| Compound | Space group | Case | Theory | Remark | Result |
|---|---|---|---|---|---|
| 4H-SiC | - | Cl_C, 4H polytype, C(h) site, q = +3, no phonon-carrier scattering, defect concentration 1×10²⁰ cm⁻³, directionally averaged | HSE06 (partly with r²SCAN force constants) + T-matrix and Boltzmann transport | the same calculation in r2SCAN missed its lab check on dopants that give free carriers; from a small supercell, whose images affect the defect strongly | LTC at 300 K with the defect modelled solely by its mass difference ΔM 350 W/(m·K) |
| beta-Si3N4 | P63/m | Hf on Si's site, neutral, 1e20 defects/cm³, averaged over directions | PBEsol (partly with r²SCAN force constants) + T-matrix and Boltzmann transport | the same calculation in r2SCAN missed its lab check; this method makes the pure crystal's conductivity far too high | phonon thermal conductivity at 300 K with mean free paths limited to 20 nm by boundary scattering 15.7 W/(m·K); phonon thermal conductivity at 300 K with mean free paths limited to 100 nm by boundary scattering 26.2 W/(m·K); phonon thermal conductivity at 300 K with mean free paths limited to 1000 nm by boundary scattering 35.2 W/(m·K) |
| zinc-blende GeSi | - | Cuᵢ, ordered approximant, net defect charge +1 e, 1×10²⁶ defects/m³, e-ph scattering omitted | r²SCAN + T-matrix and Boltzmann transport | this method missed its lab check on dopants that give free carriers; the real, disordered material conducts heat much less well; rough, as an atom is too loosely held to be harmonic | phonon thermal conductivity at 300 K including only the defect's force-constant perturbation and not its mass 82.2 W/(m·K) |
| Si-I | - | Hᵢ, N_defect = 1e20 cm^-3, charge state +1, free-carrier scattering omitted | r²SCAN + T-matrix and Boltzmann transport | this method missed its lab check on dopants that give free carriers; rough, as an atom is too loosely held to be harmonic | phonon thermal conductivity at 300 K including only the defect's force-constant perturbation and not its mass 129 W/(m·K) |
| wurtzite ZnO | P63mc | Ni on Zn's site, charge +1, 3 unpaired electrons, no free-carrier scattering, averaged over directions | r²SCAN + T-matrix and Boltzmann transport | this method missed its lab check on dopants that give free carriers; the defect's scattering is probably a little low; leaves out scattering by the defect's spin or reorientation | κ_L at 300 K with 1 × 10¹⁷ defects/cm³ 48.1 W/(m·K); lattice thermal conductivity (LTC) with 1 × 10^18 defects/cm^3 at T = 300 K 48.1 W/(m·K); phonon thermal conductivity at 300 K and a defect density of 1 × 10¹⁹ cm⁻³ 47.7 W/(m·K); k_ph (300 K, defect conc. 1e20 cm⁻³) 44.3 W/(m·K); 300 K lattice thermal conductivity at a defect density of 1E21 cm-3 29.4 W/(m·K) |
| rock-salt MgO | - | As_O, N_defect = 1e20 cm^-3, charge state -1, free-carrier scattering omitted | PBEsol (partly with r²SCAN force constants) + T-matrix and Boltzmann transport | the same calculation in r2SCAN missed its lab check on dopants that give free carriers; the defect's scattering is probably a little low | lattice thermal conductivity at 300 K with defect scattering from force-constant changes only 36.0 W/(m·K) |
| zinc-blende BN | - | Si_N, 1 × 10^20 defects per cm^3, each with charge +2 and 3 unpaired electrons, no phonon scattering by free carriers | PBEsol (partly with r²SCAN force constants) + T-matrix and Boltzmann transport | the same calculation in r2SCAN missed its lab check on dopants that give free carriers; the defect's scattering is probably a little low; leaves out scattering by the defect's spin or reorientation; from a small supercell, whose images affect the defect strongly | lattice thermal conductivity at 300 K with defect scattering from force-constant changes only 486 W/(m·K) |
| zinc-blende BP | - | W_B, -1 charge state, excluding phonon scattering by free carriers | r²SCAN + T-matrix and Boltzmann transport | this method missed its lab check on dopants that give free carriers | κ_L at 300 K with 1 × 10¹⁷ defects/cm³ 464 W/(m·K); lattice thermal conductivity (LTC) with 1 × 10^18 defects/cm^3 at T = 300 K 420 W/(m·K); phonon thermal conductivity at 300 K and a defect density of 1 × 10¹⁹ cm⁻³ 287 W/(m·K); k_ph (300 K, defect conc. 1e20 cm⁻³) 110 W/(m·K) |